Computed values

B on Si's site next to P on Si's site in beta-Si3N4 [P63/m] (charge 0) was studied in r2SCAN meta-GGA (remark: such values missed their lab check), where its initial-state N 1s BE shift vs. pristine bulk (one atom, 3.0 Å from defect center) equals 0.94 eV, its Si 2p core-electron binding energy shift ΔCEBE referenced to defect-free bulk (initial-state model, mean of 2 atoms at a distance of 3.2 Å from the defect centre) equals -0.16 eV, its initial-state Si 2p BE shift vs. pristine bulk (one atom, 3.8 Å from defect center) equals -0.19 eV, its initial-state Si 2p BE shift vs. pristine bulk (one atom, 4.2 Å from defect center) equals -0.24 eV and its initial-state Si 2p BE shift vs. pristine bulk (one atom, 4.4 Å from defect center) equals 0.33 eV.

An In atom (bonded to 5 O; 3.60 Å from the defect) at interstitial H (charge -1; as H on metal; nearest metals Ga at 1.7 Å, Zn at 1.7 Å, Zn at 2.8 Å, Ga at 3.1 Å and Zn at 3.2 Å) in amorphous InGaZnO4 was studied in HSE06 on r2SCAN geometries (remark: such values missed their lab check, which had only other elements; a learned potential made the glass; usually not the lowest form at this charge), where its ¹¹⁵In quadrupole coupling C_Q (eQV_zz/h) equals -300 MHz.

an O vacancy with added F near the interface of amorphous Al2O3 on amorphous InGaZnO4 (2.0 Å into the amorphous Al2O3 from interface 1) was studied in HSE06 hybrid DFT (remark: one site in one model; a lower structure may be missing; not checked against measurements), where its fluorine binding energy with respect to interstitial F 4.2 Å into amorphous Al$_{2}$O$_{3}$ (positive = bound), Fermi level at the valence-band maximum of amorphous InGaZnO$_{4}$ equals 2.20 eV, its E$_{b}$(F) referenced to F interstitial 4.2 Å inside a-Al$_{2}$O$_{3}$, bound > 0, E$_{F}$ = midgap of a-InGaZnO$_{4}$ equals 2.20 eV and its energy to release F to an interstitial site 4.2 Å into amorphous Al$_{2}$O$_{3}$, Fermi level at the CBM of amorphous InGaZnO$_{4}$ equals 2.20 eV.

Within ωB97M-V/SMD//B3LYP-D4 with 12 explicit outer waters, the reaction [YCl(H$_{2}$O)$_{7}$]²⁺(aq) + Cl⁻(aq) ⇌ [YCl$_{2}$(H$_{2}$O)$_{6}$]⁺(aq) + H$_{2}$O (remark: this method missed its lab check; the method's mean absolute error on like measurements is 1.8 log units; a species may have a lower form) is found to have a base-10 logarithm of the binding constant K at 25 °C of -3.7 and a standard Gibbs free energy of reaction at 25 °C of 21.1 kJ/mol.

Within ωB97M-V//ωB97X-D3(BJ), the reaction OsI(g) → Os(g) + I(g) (remark: not checked against measurements) is found to have a bond dissociation energy (BDE) at 0 K of 2.32 eV.

Within r2SCAN+rVV10, La,Nb-codoped polar orthorhombic HfO$_{2}$ (Pca2₁) with 6.25% La and 6.25% Nb on the cation sites ((001) film at -2% biaxial strain, one quasi-random Hf28La2Nb2O64 cell) is found to have an effective coordination number of oxygen of 3.3 and an average first-shell bond length of O of 2.115 Å.

Within DD-PBE0, amorphous gallium zinc oxide (Ga:Zn = 1:5 in atomic ratio) with interstitial oxygen (at a site where it rests at charge 0 as a peroxide ion, with O bonded to Zn at 1.99 Å, Zn at 2.02 Å, and O bonded to Zn at 2.05 Å, Zn at 2.12 Å, Fermi level at the conduction band minimum, against ½O2) (remark: a learned potential made the glass; not checked against measurements, and a related check on crystals missed; one site in one model) is found to have a charged-state formation energy (q = 0) of 0.63 eV and a charged-state formation energy (q = -2) of -2.74 eV.

Vacancy-mediated Si diffusion on the Sn sublattice in rutile SnO$_{2}$ [P4$_{2}$/mnm, #136] (path: the lowest for long-range travel along one line, charge -4) was studied in GGA-PBEsol (remark: not checked against measurements), where its diffusion barrier equals 2.26 eV.